Simulation summary

Formula  Symmetry  Functional  Formation energy [eV per atom]
NbWS2Se2  P-6m2  PBE+D3(BJ)  -0.85